Compound, Case, Functional, Result
"Ba- and Ta-codoped o-HfO2 (Pca2₁), Ba at 3.12% and Ta at 6.25% of the cation sublattice", "stress-free, one quasi-random Hf29Ta2BaO64 cell, uniform polarization reversal with the polar and spacer layers swapping roles", r²SCAN+rVV10, transition-state volume per cation 35.44 Å³; calculated band gap (at the transition state) 4.41 eV
"Zn/Si co-doped zinc-blende Al0.75Sc0.25N (4.17% Zn and 4.17% Si, as fractions of cation sites)", "stress-free, one quasi-random Al32Sc12Si2Zn2N48 cell", r²SCAN+rVV10, cell volume normalised by the number of cation sites 22.61 Å³